First-principles data

With GGA-PBEsol, we obtain for Cu2CdSnS2Se2 (Pc) a mean atomic volume of 22.3 A^3/atom. With r²SCAN, we obtain for Ir2NbGe2 (I4/mmm) a ΔEf of -0.11 eV/atom. With GGA-PBEsol, we obtain for ZnLi2SiTe4 (I-42m) a polycrystalline shear modulus in the Voigt-Reuss-Hill approximation of 11.25 GPa, a Hill-averaged Young's modulus of 30.22 GPa, a single-crystal elastic constant C11 of 46.07 GPa, a single-crystal elastic constant C12 of 32.60 GPa and a single-crystal elastic constant C13 of 22.99 GPa. Calculations on Rb3ClBr2 (P-3m1) with HSE06 yield a lattice constant a of 4.854 Å, a c of 11.91 Å, a density ρ of 3.086 g cm⁻³ and an avg. NN distance rNN of 3.418 Å. With r²SCAN, we obtain for Ca4Cd2As2BiSb (Cm) a calculated band gap of 0.88 eV. Calculations on Sc2SbSe (R-3m) (-2.4% biaxial strain in the (11-20) plane) with HSE06 yield a calculated band gap of 0.00 eV. Calculations on ordered Al0.75Ga0.25O (C2) (-2% biaxial strain in the (001) plane) with PET-OMat-S (machine-learned potential) yield a mean atomic volume of 12.7 A^3/atom. With r²SCAN, we obtain for ordered Hg0.375Cd0.625S0.875Se0.125 (P3m1) a calculated lowest direct bandgap of 0.582 eV.